formula & symmetry & system & theory & remark & result & observed \\
\hline
LaCoPdP2 & P4/nmm & (110) surface, 4.1 Å film & DFT-HSE06 & doubtful & calculated minimum direct band gap 0.589 eV & - \\
Ba$_6$Au$_3$Sb$_2$As & Immm, #71 & - & DFT-PBEsol & - & formation energy from the elements -0.9 eV atom⁻¹ & - \\
Ti$_4$Mo$_2$Si$_5$ & C2/c, #15 & substitutional germanium impurity at the silicon site (Ge$_{Si}$) (next to 4 Mo, 3 Si and 3 Ti), 1 out of 20 & TM & doubtful: it includes the strain energy of another functional's geometry & substitution energy 0.5 eV & - \\
Zr2VFe3 & P63/mmc & (10-10) surface, 13.0 Å film & WC & doubtful & DOS near E$_F$ (about ±0.2 eV) 1.166 states/eV per atom; DOS spin polarization near E$_F$ -4.90 %; highest spin magnetic moment among all atomic sites 2.444 μB & - \\
(100) BaAg$_2$Al$_2$ surface & P4/nmm, #129 & 9.2 Å thick film & HSEsol & - & calculated band gap 0.0 eV & - \\
YIrSi3 & I4mm & (100) surface, 4.2 Å film & HSE12s & - & calculated band gap 0.0 eV & - \\
Sc3Ru2NiSn3 & - & (10-10) film, about 13 Å thick (on the ordered crystal's own axes), with Ti for the outermost Sc & HISS+SOC & - & DOS near E$_F$ (about ±0.2 eV) 0.471 states/eV per atom & - \\
ScZrRuAg & P4mm, #99 & neutral zirconium monovacancy (V$_{Zr}$), 32-atom host supercell & DFT-r2SCAN & - & DOS near E$_F$ (about ±0.4 eV) 0.633 states/eV per atom & - \\
CaMg2Cu4 & I4/mmm & - & SG4 & doubtful: it includes the strain energy of another functional's geometry & formation energy from the elements 0.0 eV atom⁻¹ & - \\
Ca2HfPbO6 & P21/c & N substituting for O (site 1 of 3), 1 in 24 & DFT-PBEsol & - & net spin magnetisation per cell 1 μB; highest spin magnetic moment among all atomic sites 0.661 μB & - \\
Sn$_3$Ge$_3$Si$_4$ & Imm2, #44 & - & DFT-PBEsol & doubtful: it relaxed to a cell whose proportions differ from the given one's by over 8% & volume 25 Å³/atom & - \\
CrB-type scandium monosilicide & Cmcm, #63 & substitutional tantalum impurity at the scandium site (Ta$_{Sc}$), 1 out of 14 & DFT-PBEsol & - & substitution energy 0.9 eV & - \\
W$_4$Ir$_5$Zn & P4/mmm, #123 & neutral carbon at an interstitial site (C$_{i}$), 40-atom host supercell & DFT-PBEsol & - & DOS near E$_F$ (about ±0.4 eV) 0.466 states/eV per atom & - \\
BaSi2 & P4332 & - & DFT-r2SCAN & - & a-axis lattice constant 6.740 Å & a = 6.715 Å (SrSi2 type) \\
MoRu7Co2 & Cm & neutral Co vacancy (site 1 of 2), 30-atom cell, from the pure elements & r2SCAN+rVV10 & - & formation energy 2.3 eV & - \\
Ta3V2Mo3 & Immm & (010) surface, 4.5 Å film & DFT-HSE06 & - & DOS near E$_F$ (about ±0.2 eV) 0.919 states/eV per atom & - \\
ZrTiGe$_2$O$_8$ & Cmm2, #35 & - & mTASK & - & calculated band gap 3.1 eV & - \\
La$_2$AuP$_2$O & C2/m, #12 & - & MS1 & doubtful: it includes the strain energy of another functional's geometry & formation energy from the elements -1.9 eV atom⁻¹ & - \\
Ag3SeF2 & Immm & (010) surface, 5.2 Å film & DFT-HSE06 & doubtful & E$_{vac}$ − E$_F$ 5.6 eV & - \\
(10$\bar{1}$0) Sc$_3$FeGa$_3$Sn$_2$ surface & P$\bar{6}$2m, #189 & 12.0 Å thick film & DFT-r2SCAN & - & ⟨d$_{NN}$⟩ 2.589 Å; film thickness (nucleus to nucleus) 10.39 Å; shortest interatomic distance 2.410 Å & - \\
(100) Ga$_2$AsSb surface & P2$_1$, #4 & 11.4 Å thick film & BEEF-vdW & doubtful: it includes the strain energy of another functional's geometry & E$_{surf}$ 0.3 J/m^2 & - \\
(110) B2 LaTl surface & - & 13.9 Å thick film & DFT-PBEsol & - & E$_{vac}$ − E$_F$ 3.2 eV & - \\
CrNi5 & P4/mmm & - & DFT-HSE06 & - & calculated band gap 0.0 eV & - \\
SrAu$_3$Ag$_2$ & P6/mmm, #191 & neutral strontium monovacancy (V$_{Sr}$), vs. pure elements, 36 atoms/cell & SOGGA & doubtful & formation energy 2.8 eV & - \\